{"formula": "Sc₄C₃", "sg": "I4̄3d, No. 220", "xc": "hybrid DFT (HSE06)", "formation energy [eV per atom]": -0.59}
{"formula": "YCoSi2", "sg": "Cmcm", "case": "(061) surface, no spin", "xc": "DFT (r2SCAN)", "surface energy [J/m²]": 1.68}